{"compound": "ScGe", "space_group": "Cmcm", "method": "r²SCAN+rVV10", "magnetic moment [μB/atom]": 0.00}
{"compound": "LuBi3O6", "space_group": "R-3", "method": "DD-RSH-CAM with spin-orbit coupling", "computed band gap [eV]": 3.81}
{"compound": "MgHfBi (0 0 1)", "space_group": "I4/mmm", "method": "DFT (r2SCAN)", "surface energy [J/m2]": 0.42}
{"compound": "Ca5BC4Cl3", "space_group": "Cmcm", "method": "the study of doping limits (r²SCAN+rVV10, against HSE06's band edges)", "n-type doping limit below the conduction-band bottom [eV]": -0.36, "p-type doping limit above the valence-band top [eV]": 0.77}
{"compound": "AuAl7W12O48", "space_group": "P1", "method": "DFT (r2SCAN)", "density [g/cm³]": 5.31, "energy above competing phases [meV/atom]": 46, "cohesive energy [eV/atom]": 6.27}
{"compound": "Ba7Cu16ScO16", "space_group": "I-42m", "method": "r²SCANh", "formation energy [eV/atom]": -1.51}
{"compound": "YInTe3", "space_group": "R3m", "method": "hybrid DFT (HSE06)", "computed band gap [eV]": 1.15}
{"compound": "Ho2MgTe4", "space_group": "Fd-3m", "method": "r²SCAN+rVV10", "volume [Å³/atom]": 34.2}
{"compound": "NiGaGe", "space_group": "F-43m", "method": "DFT (r2SCAN)", "density [g/cm³]": 7.50, "energy above competing phases [meV/atom]": 28, "cohesive energy [eV/atom]": 4.05, "states at Fermi level [per eV per atom]": 0.33}
{"compound": "TlAc4Te3", "space_group": "I4/mmm", "method": "r²SCAN+rVV10", "magnetic moment [μB/atom]": 0.00}
{"compound": "CuSn2Sb3", "space_group": "Cc", "system": "(110) surface", "method": "the study of adsorption in HSE06 (starting from r²SCAN's structures)", "adsorption energy of N by HSE06 [eV]": 1.31}
{"compound": "MgInGaS4", "space_group": "P4_122", "method": "hybrid DFT (HSE06)", "computed least direct gap [eV]": 2.17}